Calculations on tetragonal CaLa2SbN (P4/mmm) with r²SCAN+rVV10 yield an electric field gradient Vzz at N of 2.75 ×10²¹ V/m², a quadrupole asymmetry parameter for nitrogen of 0.00, a N NQCC (absolute value) of 1.36 MHz and a highest nuclear quadrupole resonance frequency of nitrogen of 1.02 MHz.
With r²SCAN+rVV10, we obtain for GaNb4Te8 (R3m) an energy separation between the spin-up and spin-down valence band maxima of 0.12 eV and a fully spin-polarised energy range at the bottom of the conduction band of 0.16 eV.
Calculations on orthorhombic FeCoAlB2 (Amm2) with r2SCAN meta-GGA yield a mean imaginary part of the interband dielectric function from 800 to 2500 nm of 20.
With r2SCAN meta-GGA, we obtain for hexagonal Nb4SiC3 (P63/mmc) an intraband plasma frequency of 4.25 eV, a √⟨v_F²⟩ of 4.50 ×10⁵ m/s, a resistivity–mean free path product (ρλ) of 13.0 ×10⁻¹⁶ Ω m², an ωp,min of 3.76 eV, a largest intraband plasma frequency of 5.08 eV and a ρλ along the most favorable axis of 9.93 ×10⁻¹⁶ Ω m².
Calculations on MgInAlF6 (P312) with r2SCAN meta-GGA yield an electric field gradient Vzz at F of 5.60 ×10²¹ V/m² and a quadrupole asymmetry parameter for fluorine of 0.67.
Calculations on rhombohedral Sc2Ni17C3 (R-3m) with r2SCAN meta-GGA yield a mean atoms-in-molecules (AIM) charge on Sc of 1.75 e, a mean atoms-in-molecules (AIM) charge on Ni of -0.02 e and a mean atoms-in-molecules (AIM) charge on C of -1.04 e.
Calculations on trigonal CoPtIrO6 (P-31c) with r²SCAN+U yield a bulk resistivity times mean free path along the axis where the product is largest of 213 ×10⁻¹⁶ Ω m² and a spin polarisation of the current of 98 %.
With r2SCAN meta-GGA, we obtain for tetragonal Ag9Zn2Al (P4/mmm) an Al NQCC (absolute value) of 0.673 MHz and a highest nuclear quadrupole resonance frequency of aluminum of 0.202 MHz.
With r2SCAN meta-GGA, we obtain for cubic HfCo4Ag (F-43m) a heat of formation of -0.08 eV atom⁻¹.
With r2SCAN meta-GGA, we obtain for monoclinic KNd2NbO6 (C2/m) a 46 component of the elastic stiffness tensor in Voigt notation of -2.1 GPa.
Calculations on orthorhombic Mg3Zn4Ga4 (Immm) with r2SCAN meta-GGA yield an orbital-resolved DOS at EF for Zn 3d (eV⁻¹ per Zn atom) of 0.011, an orbital-resolved DOS at EF for Ga 4s (eV⁻¹ per Ga atom) of 0.070 and an orbital-resolved DOS at EF for Ga 4p (eV⁻¹ per Ga atom) of 0.34.
Calculations on rhombohedral BaZrF6 (R-3m) with r2SCAN meta-GGA yield a nearest-neighbour bond length d(Zr–F) of 2.01 Å and a nearest-neighbour bond length d(Ba–F) of 2.78 Å.
With r²SCAN + spin-orbit coupling, we obtain for orthorhombic LiBaLaSe3 (Cmcm) a VB spin splitting of 0.00 meV, a coefficient α of the SOC-induced valence-band spin splitting of 0.00 eV Å, a conduction band spin-splitting energy of 0.00 meV and a conduction-band spin-splitting coefficient α of 0.00 eV Å.
With r2SCAN meta-GGA, we obtain for Ag4Zn3Al2 (P-1) an imaginary dielectric function ε2 (interband only) at 0.5 eV of 56, an imaginary dielectric function ε2 (interband only) at 0.75 eV of 42, an imaginary dielectric function ε2 (interband only) at 1 eV of 32, an imaginary dielectric function ε2 (interband only) at 1.25 eV of 27, an imaginary dielectric function ε2 (interband only) at 1.5 eV of 27 and an imaginary dielectric function ε2 (interband only) at 2 eV of 26.
Calculations on monoclinic Sr6SbP3 (P21/m) with r²SCAN+rVV10 yield a hydrostatic pressure coefficient of the energy gap of 35.8 meV/GPa, a calculated dE_g/d ln V of -1.35 eV, a calculated slope of the minimum direct gap vs. ln(V/V0) of -1.35 eV and a bulk modulus −V(∂P/∂V) of 37.6 GPa.
Calculations on orthorhombic Rb3CoO4 (Imm2) with r²SCAN+U yield an electron effective mass of 5.30 m_e.
Calculations on monoclinic MnH2Se2O8 (P21/c) with r²SCAN+U yield a 46 component of the elastic stiffness tensor in Voigt notation of 1.6 GPa.
With r²SCAN+rVV10 shifted to the HSE06 gap, we obtain for Ca2P2S6 (R-3) an absorption threshold for vertical transitions at α = 1 μm⁻¹ of 4.00 eV, a calculated absorption edge offset above Eg of 0.23 eV, an absorption threshold for vertical transitions at α = 10 μm⁻¹ of 4.59 eV, a direct absorption coefficient at 589 nm of 0.00 per μm and an ideal solar conversion efficiency of a 0.5 micron thick PV cell without phonon-assisted absorption of 0.1 %.
With r2SCAN meta-GGA, we obtain for B11 ZrAg (P4/nmm) an electronic density of states at the Fermi level N(EF) of 0.55 per eV per atom.
Calculations on hexagonal Hf3RuAl3Si2 (P-62m) with r2SCAN meta-GGA yield a number of electrons in occupied 3p states per Si atom of 3.0 and a DOS-weighted average of E − EF over occupied Si 3p states of -4.10 eV.
With r2SCAN meta-GGA, we obtain for orthorhombic HfMn4B2 (Cmmm) a G of 126 GPa, a Young's modulus E of 297 GPa, a transverse contraction ratio of 0.18, a calculated density of 8.72 g cm⁻³, a bulk modulus −V(∂P/∂V) of 155 GPa and a universal anisotropy index (5G_V/GR + KV/KR − 6) of 0.59.
Calculations on trigonal AgSeF6 (P312) with r2SCAN meta-GGA yield a G of 7.5 GPa, a Young's modulus E of 20.8 GPa, a transverse contraction ratio of 0.39, a calculated density of 4.22 g cm⁻³, a bulk modulus −V(∂P/∂V) of 29.3 GPa and a universal anisotropy index (5G_V/GR + KV/KR − 6) of 3.5.
Calculations on YPd3Au2 (Cmmm) with r2SCAN meta-GGA yield a reflectivity (450 nm) of 49 %, a reflectivity (550 nm) of 48 %, a reflectivity (633 nm) of 48 % and a reflectivity (650 nm) of 48 %.
Calculations on orthorhombic Sr3SiCl2 (Immm) with r²SCAN+rVV10 yield a number of electrons in occupied 3p states per Si atom of 4.5, a band center ε_3p − E_VBM of occupied Si states of -1.07 eV, a number of electrons in occupied 3p states per Cl atom of 5.8 and a band center ε_3p − E_VBM of occupied Cl states of -6.51 eV.